DFT results

PBEsol run on In4Ga2P3Sb3 in Cm, (001) biaxial strain, ε = +1.6% finished: E_strain = 3.841 meV atom⁻¹, average in-plane stress (σ_xx + σ_yy)/2 (tensile > 0) = 1.404 GPa